1. hexagonal C(0001) on cubic SrZrO3(100): r2SCAN+rVV10 with HSE06 band edges (remark: this method failed a lab check: a barrier's change between two metals on one substrate) E_c − E_F at the interface 3.60 eV, E_F − E_v at the interface 1.25 eV
2. Sr-terminated orthorhombic perovskite-type SrHfO3(010) covered by Mg(0001): r2SCAN+rVV10 with HSE06 band edges E_c − E_F at the interface 1.64 eV
3. hexagonal Ti2AlC(0001) on rhombohedral NaNO3(11-20): r2SCAN+rVV10 with HSE06 band edges (remark: this method failed a lab check: a barrier's change between two metals on one substrate) E_c − E_F at the interface 1.37 eV, E_F − E_v at the interface 3.76 eV
4. monolayer MoS2 on W(111): r2SCAN+rVV10 with HSE06 band edges (remark: the sheet didn't stay whole; this method failed a lab check: a barrier's change between two contacts, against spectra) E_c − E_F at the interface 0.76 eV, E_F − E_v at the interface 1.317 eV
5. Pm-3n V3Sn(100) on R-3m SrZrN2(10-14): r2SCAN+rVV10 with HSE06 band edges (remark: this method failed a lab check: a barrier's change between two metals on one substrate) E_c − E_F at the interface -0.26 eV, E_F − E_v at the interface 1.41 eV
6. PdSi on Si(111), with segregated As: r2SCAN with HSE06 band edges (remark: this method failed its lab check) E_c − E_F at the interface 0.70 eV, E_F − E_v at the interface 0.42 eV
7. Ir(110) contact to 1L HfSe2: r2SCAN+rVV10 with HSE06 band edges (remark: the sheet didn't stay whole; this method failed a lab check: a barrier's change between two contacts, against spectra) E_c − E_F at the interface 0.524 eV, E_F − E_v at the interface 0.612 eV
8. C49-TiSi2 on AlAs(110): r2SCAN with HSE06 band edges (remark: this method failed a lab check: a barrier's change between two contacts on one III–V crystal; this method failed a lab check: a barrier's change between two nitrides or other such compounds on Si or Ge) E_c − E_F at the interface 0.65 eV, E_F − E_v at the interface 1.35 eV
9. β-Ga2O3(001)/ScH2 interface: r2SCAN with HSE06 band edges (remark: this method failed its lab check) E_c − E_F at the interface -0.19 eV, E_F − E_v at the interface 4.37 eV
10. NaCl-type NdTe(100) on cubic SrO(100): r2SCAN+rVV10 with HSE06 band edges (remark: this method failed a lab check: a barrier's change between two metals on one substrate; 4f levels left out) E_c − E_F at the interface 0.76 eV, E_F − E_v at the interface 4.02 eV
11. Fm-3m HfN(100) on Pnma BaCl2(100): r2SCAN+rVV10 with HSE06 band edges (remark: this method failed a lab check: a barrier's change between two metals on one substrate) E_c − E_F at the interface 0.93 eV, E_F − E_v at the interface 5.32 eV
12. ZrSiTe contact to 1L MoSSe (S side down): r2SCAN+rVV10 with HSE06 band edges (remark: this method failed a lab check: a barrier's change between two contacts, against spectra) E_c − E_F at the interface 0.631 eV, E_F − E_v at the interface 1.316 eV
13. P63/mmc Ti3AlC2(0001) on P3221 SiO2(10-10): r2SCAN+rVV10 with HSE06 band edges (remark: this method failed a lab check: a barrier's change between two metals on one substrate) E_c − E_F at the interface 2.40 eV, E_F − E_v at the interface 5.46 eV
14. face-centered cubic Pt(110) on tetragonal MnF2(100): r2SCAN+rVV10 with HSE06 band edges (remark: this method failed a lab check: a barrier's change between two metals on one substrate) E_c − E_F at the interface 3.14 eV, E_F − E_v at the interface 1.68 eV
15. hexagonal LaCu2(10-11) on hexagonal GaN(10-10): r2SCAN+rVV10 with HSE06 band edges (remark: this method failed a lab check: a barrier's change between two metals on one substrate) E_c − E_F at the interface 1.26 eV, E_F − E_v at the interface 1.94 eV
16. AlGaN2(0001)/Zr2Si interface: r2SCAN with HSE06 band edges (remark: this method failed its lab check) E_c − E_F at the interface 0.58 eV, E_F − E_v at the interface 3.61 eV